Crystal, Space group, Functional, Average volume per atom [Å³/atom]
ZrNO4, C2/m, r²SCAN+rVV10, 14.1